α-cristobalite SiO2(101) with 4.9 single silanols per nm², band of the O-H stretch of weakly hydrogen-bonded OH bonded to Si (the higher in wavenumber of 2 such; 2 modes per cell) at the reacting site before the step O-H* + Hf(MeCp)2Me(OMe) → O-Hf(MeCp)2Me* + MeOH, 1.6 nm² cell by DFT (PBEsol) (remark: such values missed their lab check in r2SCAN+rVV10) -> intensity-weighted centroid of the harmonic frequencies 3587 cm^-1